Ta3Cu in Pm-3m by PBE -> density of states within about 0.2 eV of the Fermi level 1.157 states/eV per atom, mean Fermi velocity 3.805 10⁵ m/s
MgO in Pm-3n, Sb substituting for Mg, 1 in 12 by PBE -> net spin moment of the cell 1 μB, largest spin moment on one atom 0.207 μB
rutile vanadium dioxide (100) in P42/mnm, No. 136, 4.5 Å film by PBE -> net moment 0.33 μB/atom
MgFe2O3 (001) in I4/mmm, No. 139, 6.4 Å film by PBEsol -> density of states within about 0.2 eV of the Fermi level 0.810 states/eV per atom, spin polarisation near the Fermi level -85.27 %, largest spin moment on one atom 3.306 μB
Ta2Ga3Ag3 in P-4m2, No. 115 by PBEsol -> density of states within about 0.4 eV of the Fermi level 0.728 states/eV per atom
A15 Zr3Sn, neutral V_Sn, 32-atom cell, Zr-rich by r2SCAN+rVV10 (remark: doubtful: it includes the strain energy of another functional's geometry) -> defect formation energy 2.83 eV
YScAl2Ga2N6 in Pmm2, No. 25 by RPBE (remark: doubtful: it includes the strain energy of another functional's geometry) -> energy of mixing from YSc3Ga2N6 and YAl3Ga2N6 in the Pmm2 structure -0.387 meV/atom
W2Mo3 in C2/m by PBEsol -> density of states within about 0.2 eV of the Fermi level 0.545 states/eV per atom
PtNiGe2 in Pmc21, (010) surface, 6.1 Å film by SevenNet-0 (machine-learned potential) -> surface energy 1.20 J/m2
InBiPBr, S_Br in a sheet, under +2% of biaxial strain in its plane, 11.1% S by revTPSS (remark: doubtful) -> work function 5.27 eV
indium nitride, thin (10-10)-oriented layer, about 12 Å thick, with Ga for the outermost In by HSE06@PBE -> electron affinity 5.23 eV
SiSSe in P3m1, No. 156, two-dimensional (2D) nanosheet, 2 layers by optB86b-vdW (remark: doubtful) -> electron affinity 5.11 eV